1. PaOBr3 (space group C2/m): r²SCAN and r²SCAN+rVV10 ε(0) 9
2. AuAgF6 (space group P312): DFT-r2SCAN ε(0) 13